palladium platinum sulfide (PdPtS2) (space group No. 115) by r2SCAN → calculated least direct gap 0.18 eV
CaLaNS (space group No. 62) by HSE06 → calculated least direct gap 2.17 eV
zircon-type TaBO4 by HSE06 → calculated least direct gap 5.30 eV, density 8.05 g/cm³, energy above competing phases -61 meV/atom [measured: density = 7.86 g/cm³ (behierite)]
Si4B2O11 (space group No. 115) by PBE → calculated least direct gap 5.88 eV